gaseous Se(NH2), name: amidoselenium by ωB97X-D3(BJ) → zero-point energy 0.672 eV
gaseous GeH2(SiH3)⁺, singlet, cation of: dihydrido(silyl)germanium by ωB97X-D3(BJ) → zero-point energy 1.076 eV, lowest harmonic wavenumber 50 cm-1, highest harmonic wavenumber 2333 cm-1
gaseous Mo(OMe)3, name: trimethoxomolybdenum by ωB97X-D3(BJ) → zero-point energy 3.391 eV
gaseous AlMe2(vinyl)⁻, doublet, anion of: dimethyl(vinyl)aluminium by ωB97X-D3(BJ) (remark: the ion is at best metastable) → zero-point energy 3.030 eV
gaseous HfCl3Br⁺, doublet, cation of: bromotrichlorohafnium by ωB97X-D3(BJ) → zero-point energy 0.117 eV, lowest harmonic wavenumber 52 cm-1, highest harmonic wavenumber 449 cm-1
gaseous Sb(NH2), name: amidoantimony by ωB97X-D3(BJ) (remark: a ground state's spin is unsure) → zero-point energy 0.659 eV
gaseous MoF2(OH), name: difluoro(hydroxo)molybdenum by ωB97X-D3(BJ) → zero-point energy 0.469 eV, lowest harmonic wavenumber 151 cm-1, highest harmonic wavenumber 3849 cm-1
gaseous YCl⁻, doublet, anion of: yttrium monochloride by ωB97X-D3(BJ) → zero-point energy 0.017 eV, harmonic wavenumber 268 cm-1
gaseous SiMe2(OSiH3)⁻, singlet, anion of: dimethyl(siloxo)silicon by ωB97X-D3(BJ) → zero-point energy 2.776 eV
gaseous SnMe3(OiPr)⁻, doublet, anion of: isopropoxotrimethyltin by ωB97X-D3(BJ) (remark: the ion is at best metastable) → zero-point energy 5.502 eV
gaseous Al(NH3)⁻, triplet, in loosely held pieces, anion of: amminealuminium by ωB97X-D3(BJ) → zero-point energy 0.970 eV, lowest harmonic wavenumber 99 cm-1, highest harmonic wavenumber 3591 cm-1
gaseous Rh(OAc)⁻, quartet, anion of: (acetato)rhodium by ωB97X-D3(BJ) (remark: a ground state's spin is unsure) → zero-point energy 1.376 eV, lowest harmonic wavenumber 40 cm-1, highest harmonic wavenumber 3157 cm-1
gaseous Ni(acac)⁻, triplet, anion of: (acetylacetonato)nickel by ωB97X-D3(BJ) → zero-point energy 3.051 eV
gaseous Al(CF3)Cl⁻, singlet, anion of: chloro(trifluoromethyl)aluminium by ωB97X-D3(BJ) → zero-point energy 0.373 eV, lowest harmonic wavenumber 29 cm-1, highest harmonic wavenumber 1165 cm-1
gaseous ZrF3(NMe2), name: (dimethylamido)trifluorozirconium by ωB97X-D3(BJ) → zero-point energy 2.397 eV
gaseous AlH(OEt)⁻, singlet, anion of: ethoxohydridoaluminium by ωB97X-D3(BJ) → zero-point energy 2.036 eV